O vacancy with added NH near the GeO2/Ge(001) interface, at a depth of 0.4 Å in amorphous GeO2 from interface 1 / HISS (remark: one site in one model; not checked against measurements) / passivation energy with atoms taken from or released to N2 and H2 molecules, E_F at mid-gap of Ge (negative exothermic): -1.53 eV / passivation energy using NH3, liberating H2, negative when exothermic, with E_F at gap centre of Ge: -0.30 eV
a Ge dangling bond (backed by two Si and one Ge) with added NH2 near the interface of SiO2 on relaxed Si0.25Ge0.75(001), 1.4 Å into the Si0.25Ge0.75 from interface 1 / HISS (remark: one site in one model; the site was built around H, so may be tight; a lower structure may be missing; the passivant also bonds to other atoms; its depth differs with its charge; not checked against measurements) / ΔE_rxn for passivation against N2 and H2 molecules at a mid-gap E_F of Si0.25Ge0.75 (negative exothermic): -1.40 eV / reaction energy of passivation by NH3 with 1/2 H2 released (negative if exothermic), E_F at mid-gap of Si0.25Ge0.75: -0.17 eV
Ga dangling bond (backed by two As and one O) with added NH2 near the interface of Al2O3 on Ga-terminated GaAs(001), 0.7 Å into the GaAs from interface 1, its upper cation-terminated (001) face against Al2O3 / r²SCAN (remark: one site in one model; the site was built around H, so may be tight; a lower structure may be missing; the passivant also bonds to other atoms; not checked against measurements) / ΔE_rxn for passivation against N2 and H2 molecules at a mid-gap E_F of GaAs (negative exothermic): -2.02 eV / reaction energy of passivation by NH3 with 1/2 H2 released (negative if exothermic), E_F at mid-gap of GaAs: -1.03 eV
O vacancy with added NH near the interface of amorphous ZrO2 on amorphous Al2O3, at a depth of 0.1 Å in amorphous Al2O3 from interface 1 / HISS (remark: one site in one model; includes a wider rearrangement of the stack; a lower structure may be missing; not checked against measurements) / passivation reaction energy, atom exchange with N2 and H2 molecules, negative for an exothermic reaction, with the Fermi level at mid-gap of amorphous ZrO2: -0.14 eV / NH3 passivation energy with H2 as by-product, negative when exothermic, Fermi level mid-gap in amorphous ZrO2: 1.08 eV
a C dangling bond (backed by three C, a C on a Si site of the top layer) with added NH2 near the interface of SiO2 on the polar faces of 4H-SiC (model 4), 1.1 Å into the 4H-SiC from interface 1, the Si face, (0001), of 4H-SiC against SiO2 / HISS (remark: one site in one model; the site was built around H, so may be tight; a lower structure may be missing; its depth differs with its charge; not checked against measurements) / passivation reaction energy (negative if exothermic) exchanging atoms with N2 molecules and H2 molecules (Fermi level at mid-gap of 4H-SiC): -1.91 eV / ΔE_pass for NH3 → 1/2 H2 passivation (exothermic < 0), E_F at midgap of 4H-SiC: -0.68 eV